We ran r2SCAN meta-GGA on Al-substituting W at the [001] symmetric tilt Σ5 (210) grain boundary in CsCl-type NiAl (substituting on the most compressed Al site, one solute atom per 0.73 nm²) (remark: not checked against measurements) and found that its solute segregation energy, referenced to a substitutional site in bulk NiAl (negative values favour segregation) is -0.27 eV.
When titanium substituting for nickel at the coincidence interface of NiAl(110) with body-centered cubic tantalum (110) (substituting on the most compressed Ni site, one solute atom per 0.70 nm², matched at 2:3 surface cells, rotated by 0°, Ta strained by 0.1% and 0.1%) is calculated with r2SCAN meta-GGA (remark: not checked against measurements; an idealized interface, with no sites tried inside the Ta), the solute segregation energy, referenced to a substitutional site in bulk NiAl (negative values favour segregation) is -0.04 eV.
When Ti on the Al site at the coincidence interface between NiAl(110) and Si-terminated 3C-SiC(111) (one solute atom per 1.16 nm², matched at 10:14 surface cells, rotated by 10.9°, SiC strained by 1.4% and -0.6%) is calculated with RPBE (remark: not checked against measurements; an idealized interface, with no sites tried inside the SiC), the minimum segregation energy over all sites, relative to a substitutional site in bulk NiAl (negative if bound) is -0.40 eV.